First-principles data

Calculations on triclinic PbFe2(P2O7)2 (space group P-1, No. 2) with r2SCAN+U shifted to the HSE06 gap yield a real part of the refractive index at 589 nm with the electric field 43° off the a axis of 1.83, a real part of the refractive index at 589 nm with the electric field 43° off the b axis of 1.85 and a refractive index (589 nm, 41° from c) of 1.88.